Simulation summary

Calculations on PtSSe3Zr (Cm) with r2SCAN+D3(BJ) yield an avg. distance from Zr to its 6 NNs of 2.645 Å.